[DFT-r2SCAN] Mg3 Pt2 Zn4 (P-3m1): states at the Fermi level = 0.24 per eV per atom
[DFT-r2SCAN] Ni6 Se2 Si1 (I4mm): states at the Fermi level = 0.43 per eV per atom
[DFT-r2SCAN] Ag1 Sr2 Zn3 (Fmmm): states at the Fermi level = 0.64 per eV per atom
[r2SCAN+rVV10] Mn1 S8 Ti4 (P-3m1): states at the Fermi level = 0.26 per eV per atom
[DFT-r2SCAN] V2AlC (R3m): states at the Fermi level = 0.59 per eV per atom
[DFT-r2SCAN] Au1 Hf1 In1 Zr1 (P4mm): states at the Fermi level = 0.67 per eV per atom
[DFT-r2SCAN] Ge1 Pt1 U1 (Imm2): states at the Fermi level = 0.47 per eV per atom
[DFT-r2SCAN] Al4 Ni3 (Ia-3d): states at the Fermi level = 0.32 per eV per atom